Simulation summary

ZnBeTe2 in P-4m2, no. 115 by optB88-vdW (remark: doubtful: it includes the strain energy of another functional's geometry) => energy of mixing ΔE_mix (reference states: ZnTe and BeTe, both in space group F-43m) 20.61 meV per atom